Simulation summary

vdW-DF-cx+SOC predicts that cubic HfMnCuRh (F-43m) has a magnetization M of 1.0 μB per atom. HSEsol predicts that tetragonal RhCu5 (P4/mmm) has a lowest optical-branch frequency at the BZ center (negative for an imaginary mode) of 87.25 cm^-1. r2SCAN+SOC predicts that trigonal Al6PSb5 (P3m1) has a calculated lowest direct bandgap of 0.327 eV. LDA+SOC gives Fr2KYCl6 (Fm-3m) a lowest optical-branch frequency at the BZ center (negative for an imaginary mode) of -41.22 cm^-1. revM11 predicts that ilmenite-type NaMnCl3 (+3% biaxial strain parallel to (11-20)) has a magnetization M of 1.0 μB per atom. r2SCAN+rVV10 gives monoclinic In2PbGeTe2 (Cm) (remark: without LO-TO splitting) a maximum zone-center phonon frequency (no LO-TO splitting) of 228 cm^-1. LDA predicts that hexagonal TiSiC2 (P63mc) has a V/N of 11 A^3/atom. r2SCAN gives tetragonal RuPd2NiGe2 (P-4m2) (uniaxial strain ∥ [001]: +0.5%) an a of 3.669 Å, a c-axis lattice parameter of 6.422 Å, a calculated density of 9.947 g/cm³, an avg. NN distance r_NN of 2.431 Å, a shortest bond length from Ru to its first coordination sphere of 2.422 Å and a longest Ru bond length in the first coordination shell of 2.594 Å. PBEsol predicts that rhombohedral CdTl4P4S (R3m) (at p = 0.5 GPa) has a lowest optical-branch frequency at the BZ center (negative for an imaginary mode) of 24.73 cm^-1. PBEsol predicts that tetragonal Nb2TiAu2 (I4/mmm) (fixed Nb2VAu2 cell) has a mean density of states in a window of roughly ±0.2 eV centred on E_F of 0.881 states/eV per atom, a direction-averaged Drude plasma frequency of 4.446 eV, a free-carrier plasma energy in the ab plane of 4.925 eV, a c-axis Drude plasma frequency of 3.286 eV, a mean ρ_0 × λ over crystal directions of 10.20 10⁻¹⁶ Ω m² and a ρλ perpendicular to the c-axis of 8.413 10⁻¹⁶ Ω m². PBEsol predicts that trigonal CsLiCdO2 (P3m1) has a V/N of 17 A^3/atom. HSE06 gives tetragonal Sr3In2O5Se (P4/mmm) (fixed Ba3In2O5Se cell) a calculated lowest direct bandgap of 1.041 eV. HISS predicts that orthorhombic ordered Ge0.25Si0.75 (Pmm2) has a calculated E_g of 1.0 eV. r2SCAN predicts that TaNbP2 (Pmm2) (+0.75% biaxial strain in the (010) plane) has a V/N of 16 A^3/atom. HSE06 predicts that orthorhombic WGa2 (Cmcm) (remark: without LO-TO splitting) has a maximum zone-center phonon frequency (no LO-TO splitting) of 280 cm^-1. r2SCAN predicts that InAl3Sb2P2 (P3m1) (+0.5% uniaxial strain along [1-100]) has an E(ε) − E(0) of 0.196 meV atom⁻¹ and a longitudinal stress in uniaxial tension (+) or compression (−) of 0.480 GPa.